Simulation summary

Task: estimate the DFT-r2SCAN result for Sr2MgBi2 [Cmc21, #36].
Answer: ΔH_f -0.97 eV per atom

Q: What does PBEsol+D3(BJ) give for C3Ge2Si [P3m1]?
A: The ΔH_f is 0.16 eV per atom.